DFT results

Formula, Symmetry, Method, "Zero-point shift of the gap at a fixed lattice, with r2SCAN's phonons [meV]", "Shift of the gap at 300 K at a fixed lattice, with r2SCAN's phonons [meV]"
zircon-type ScAsO4, I41/amd, r2SCAN's harmonic phonons, -596, -724